Computed values

SevenNet-l3i5 (machine-learned potential) predicts that BCo₂ (101) (I4/mcm) (4.8 Å thick film) has a surface formation energy of 2.56 J/m².

PBEsol predicts that nitrogen on the oxygen site (N_O) in α-quartz O₂Si (P3₂21) (doped with 16.7% nitrogen) has a lattice constant a of 4.957 angstrom, a unit-cell parameter c of 5.469 angstrom and a mean distance between the dopant and its 2 nearest neighbours of 1.705 angstrom.